According to r²SCAN, AgAu6Zn2 (C2/m) has a theoretical VBM–CBM gap of 0.00 eV.
According to r2SCAN+rVV10, monoclinic C13H8F2N4S (C2/c, No. 15) has a ⟨V_Bader⟩(C) of 10.1 Å3, a ⟨V_Bader⟩(H) of 6.5 Å3, a ⟨V_Bader⟩(N) of 11.7 Å3, a ⟨V_Bader⟩(S) of 31.6 Å3 and a ⟨V_Bader⟩(F) of 15.8 Å3.
At the r²SCAN level, rhombohedral Bi2AcYO6 (R3, No. 146) shows a theoretical minimum vertical gap between the valence and conduction bands of 3.66 eV and a theoretical fundamental gap including spin–orbit effects of 3.01 eV.
At the r²SCAN level, the 99Ru Mössbauer spectrum of tetragonal AuRuTa2 (I4/mmm, No. 139) shows a Ru isomer shift δ (vs. Ru metal) of -0.15 mm/s, a quadrupole coupling eQV_zz at the Ru site of -0.39 mm/s, an electric field gradient V_zz at Ru of -5.02 ×10²¹ V/m² and a η_Q(Ru) of 0.00.
At the r²SCAN level, trigonal Hg2AgRb3F9 (P-3m1, No. 164) shows an electric field gradient V_zz at Ag of 0.23 ×10²¹ V/m² and a η_Q(Ag) of 0.00.
At the r²SCAN level, trigonal Sr3Ga3Ge2TaO14 (P321, No. 150) shows a Ga 4s orbital occupancy per atom of 0.5, a barycentre of the filled part of the Ga 4s band referenced to the valence band edge E_v of -5.36 eV, a Ga 4p orbital occupancy per atom of 0.7, a barycentre of the filled part of the Ga 4p band referenced to the valence band edge E_v of -3.16 eV, a Ge 4s orbital occupancy per atom of 0.6 and a barycentre of the filled part of the Ge 4s band referenced to the valence band edge E_v of -6.55 eV.
At the r2SCAN+rVV10 shifted to the HSE06 gap level, trigonal SrCl2·6H2O (P321, No. 150) shows a direct optical absorption onset E_onset at 1 μm⁻¹ of 6.59 eV, a theoretical absorption edge offset above E_g of 0.09 eV, a direct optical absorption onset E_onset at 10 μm⁻¹ of 7.44 eV, an optical absorption coefficient for vertical transitions at a wavelength of 589 nm of 0.00 per μm and an ideal solar cell efficiency η (thickness L = 0.5 μm, direct absorption) of 0.0 %.
At the r2SCAN+U level, orthorhombic Fe2OF3 (Amm2, No. 38) shows a ⟨V_Bader⟩(Fe) of 8.6 Å3, a ⟨V_Bader⟩(O) of 13.6 Å3 and a ⟨V_Bader⟩(F) of 12.9 Å3.